First-principles data

Crystal, Theory, Remark, ΔE for moving the solute from its most stable bulk Cu site to the segregation site (negative = downhill) [eV]
boundary diffusion of Zn in fcc Cu along the Σ11 (113)[1-10] symmetric tilt boundary, PBEsol, the same calculation in r2SCAN missed its lab check, -0.08